DFT results

We ran r2SCAN on HSE06 geometries on the point defect Sr_Hf in baddeleyite-type HfO2 (charge -1, spin 1/2, about C1 symmetry, nucleus: Hf with 7 O at 2.04 to 2.21 Å, 3.09 Å from the atom with the most spin) (remark: this charge is never the stable one; the isotropic part lacks core polarization) and found that its A_iso(¹⁷⁷Hf) is -7.23 MHz and its dipolar ¹⁷⁷Hf hyperfine coupling constant T (A∥ = a_iso + 2T) is -0.33 MHz.
When Al on Zr's site next to La on Zr's site in HfZrO4 (space group Pc) (polar orthorhombic phase, Hf and Zr in alternate (001) planes, charge -1, spin 1/2, about C1 symmetry, nucleus: Hf with 7 O at 2.05 to 2.21 Å, 2.21 Å from the atom with the most spin) is calculated with PBEsol on HSE06 geometries (remark: this charge is never the stable one; the isotropic part lacks core polarization), the A_iso(¹⁷⁷Hf) is -17.4 MHz and the dipolar ¹⁷⁷Hf hyperfine coupling constant T (A∥ = a_iso + 2T) is -0.52 MHz.
When the Al_Si-Si_Hf associate in HfSiO4 (space group No. 141) (charge -2, spin 1/2, about C1 symmetry, nucleus: Hf with 8 O at 2.07 to 2.25 Å, 3.15 Å from the atom with the most spin) is calculated with PBEsol on HSE06 geometries (remark: the isotropic part lacks core polarization), the A_iso(¹⁷⁷Hf) is 6.18 MHz and the dipolar ¹⁷⁷Hf hyperfine coupling constant T (A∥ = a_iso + 2T) is 0.32 MHz.